DFT results

With evGW0@r2SCAN, we obtain for cubic Cs2SrMnBr6 (space group Fm-3m, cubic) a calculated bandgap of 5.9 eV.

Calculations on cubic ordered Mg1.5Zn0.5Si (space group Pn-3m, cubic) with r2SCAN+D4 yield a ΔEf of -0.1 eV atom⁻¹.

With r²SCAN, we obtain for Ca2CN2I2 (space group C2/m) (remark: without LO-TO splitting) a highest-frequency Γ mode without LO–TO splitting of 2078 cm^-1.

With HISS, we obtain for CaAuAs (space group Amm2) a near-Fermi-level density of states (DOS, window half-width ≈ 0.4 eV) of 0.153 states/eV per atom.